Simulation summary

B20 PtAl in #198, silicon on the platinum site (Si_Pt), x_Si = 12.5% / MS0 / near-Fermi-level density of states (DOS, window half-width ≈ 0.4 eV): 0.263 states/eV per atom
hexagonal CaMo6Te6 in #174, neutral tellurium self-interstitial (Te_i), pure-element reservoirs, 26-atom supercell / PET-OMat-S (machine-learned potential) / ΔEf: 1.8 eV
orthorhombic Hg2SeTe(100) in #31, 13.4-Å-thick slab / HSE06 / E_vac − E_VBM: 5.5 eV
tetragonal Pd5Ag4Zn(110) in #123, 6.0-Å-thick slab / PBEsol / surface formation energy: 1.5 J/m2
orthorhombic Hf6MnZn5(001) in #71, 6.8-Å-thick slab / r2SCAN+rVV10 / near-Fermi-level density of states (DOS, window half-width ≈ 0.2 eV): 1.068 states/eV per atom
monoclinic NiCu8Al3 in #5, lithium on the copper site (Li_Cu) (site 5 of 5), substituted fraction x = 1/32 / HSE06 (remark: doubtful: it includes the strain energy of another functional's geometry) / energy of substitution: 0.0 eV
tetragonal La2Ni4AuSb3 in #115, neutral antimony self-interstitial (Sb_i), pure-element reservoirs, 30-atom supercell / PBEsol / ΔEf: 2.2 eV
tetragonal TaPd in #123, neutral tantalum vacancy (V_Ta), Ta-rich case, periodic cell with 32 atoms / r2SCAN / ΔEf: 2.1 eV
Ge6SnSe8 in R-3, sheet, 1 layer / r2SCAN / E_vac − E_VBM: 5.6 eV
orthorhombic LaPdSn2(001) in #63, 4.6-Å-thick slab / r2SCAN / avg. NN distance rNN: 2.806 angstrom / slab thickness between the outermost nuclei: 2.585 angstrom / minimum atomic pair distance r_min: 2.681 angstrom
B5P2As2Sb in Imm2, Hg substituting for B (next to 2 As and 2 Sb), 1 in 25 / HSE06 (remark: doubtful) / total spin moment per cell: 0.000 μ_B / maximum site-projected spin moment: 0.000 μ_B
tetragonal Ba2Pt3AuGa4 in #115, neutral platinum vacancy (V_Pt) (5-fold site), calculated in a cell of 30 atoms / HSE06 / near-Fermi-level density of states (DOS, window half-width ≈ 0.4 eV): 0.440 states/eV per atom
monoclinic CsI4(001) in #14, 10.2-Å-thick slab / r2SCAN / surface formation energy: 0.1 J/m2
RhCo2Pt, (100) film, about 7 Å thick, with Al for the outermost Co / HISS (remark: doubtful) / WF: 4.8 eV
orthorhombic Ni3PtAg2Cu2Al8 in #42 / r2SCAN / formation energy from the elements: -0.3 eV per atom
orthorhombic ScTaCo2Bi2(010) in #31, 8.6-Å-thick slab / PBEsol / E_vac − E_VBM: 4.2 eV